First-principles data

According to DD-PBE0 on HSE06 geometries, Fe at the Si position in Si<sub>2</sub>N<sub>2</sub>O (disilicon dinitride oxide) (space group Cmc2<sub>1</sub>) (charge -1, spin 5/2, about C1 symmetry, nucleus: N with 2 Si at 1.67 to 1.68 Å and 1 Fe at 1.90 Å, 1.9 Å from the atom with the most spin) has an isotropic hyperfine parameter A<sub>iso</sub> of ¹⁴N of 5.19 MHz, an axial part b of the ¹⁴N hyperfine interaction (A∥ = a<sub>iso</sub> + 2b) of 0.81 MHz, a ¹⁴N nuclear quadrupole coupling constant of -1.34 MHz and a net unpaired spin inside the atomic Voronoi polyhedron of 0.147 electrons.